Calculated properties

- KRbCd2Ir2Cl12 (space group C2): DFT-PBEsol ΔH_mix relative to RbCdIrCl₆ (P312) and KCdIrCl₆ (P312) 1.113 meV atom⁻¹